Li₂PdH (lithium palladium hydride) (P3m1) / DFT (r2SCAN) / density: 4.35 g/cm³ / formation energy with respect to competing phases: 99 meV atom⁻¹ / cohesion energy: 2.74 eV/atom / Fermi-level density of states: 0.12 per eV per atom
TiV₂Ru₅Ge₂ (titanium vanadium ruthenium germanide) (I4/mmm) / DFT (r2SCAN) / density: 9.82 g/cm³ / formation energy with respect to competing phases: 0 meV atom⁻¹ / cohesion energy: 5.87 eV/atom / Fermi-level density of states: 0.27 per eV per atom